Calculated properties

According to r²SCAN+rVV10, the C2H8Cl2CuN4 (1 1 -1) surface in No. 15 (outermost layer 3 N, subsurface H2N, from the bulk band edges) has an ionization potential (IP) of 6.40 eV.
At the r2SCAN meta-GGA level, the (001) surface of Cu2Ga2SeS3 in C2 (ending in S over Ga, from the bulk band edges) shows an ionization potential (IP) of 5.41 eV.
According to HSE06 hybrid DFT, the Ca2BaSb2 (0001) surface in No. 164 (outermost layer Ca, subsurface Sb, from the bulk band edges) has an ionization potential (IP) of 3.38 eV.
According to HSE06 hybrid DFT, the Cd2HgS3 (0 1 0) surface in No. 9 (outermost layer HgCdS2, subsurface Cd2S2, from the bulk band edges) has an ionization potential (IP) of 6.58 eV.